First-principles data

At the DD-RSH-CAM level, a Ba dopant on a Zn site in ordered inverse spinel Zn2SnO4 [P4122, No. 91] (Wyckoff position 4c, coordinated by 4 O at an average distance of 1.99 Å) shows a distance from the Ba atom to its nearest neighbour, O (charge +2) of 2.34 Å, a displacement of the Ba atom from the lattice site (charge +2) of 0.11 Å, a distance from the Ba atom to its nearest neighbour, O (charge +1) of 2.32 Å, a displacement of the Ba atom from the lattice site (charge +1) of 0.14 Å, a distance from the Ba atom to its nearest neighbour, O (charge 0) of 2.33 Å and a displacement of the Ba atom from the lattice site (charge 0) of 0.08 Å.
At the HSE06 level, a N dopant on an O site adjacent to a N dopant on an O site in rock-salt MgO (charge +3, spin 1/2, about C2v symmetry, nucleus: O with 6 Mg at 1.91 to 2.18 Å, 3.03 Å from the atom with the most spin, mean of 2 alike) shows a principal ¹⁷O hyperfine value (smallest in size) of -0.30 MHz, a principal ¹⁷O hyperfine value (middle in size) of -0.45 MHz, a principal ¹⁷O hyperfine value (largest in size) of -3.66 MHz and a core-polarization part of the isotropic ¹⁷O hyperfine coupling of 0.67 MHz.
According to HSE06, an Al dopant on a Si site adjacent to a B dopant on a Si site in zinc-blende SiC (minimum-energy configuration at every charge state) (remark: not checked against measurements) has a change in formation energy at a hydrostatic volume change of -1.5% (charge 0) of -34 meV, a change in formation energy at a hydrostatic volume change of +1.5% (charge 0) of 23 meV, a change in formation energy at -2% biaxial strain in the (001) plane in the most favourable orientation (charge 0) of -238 meV, a change in formation energy at +2% biaxial strain in the (001) plane in the most favourable orientation (charge 0) of -45 meV, a change in formation energy at -1% strain under uniaxial stress along [110] in the most favourable orientation (charge 0) of -86 meV and a change in formation energy at +1% strain under uniaxial stress along [110] in the most favourable orientation (charge 0) of -21 meV.
According to rev-vdW-DF2, Rh(CH2CHCH2)(CO)(a) → Rh(CH2CHCH2)(a) + CO(a) on the rhodium (100) surface (remark: this method missed its lab check) has an activation barrier from the adsorbed reactant of 0.23 eV.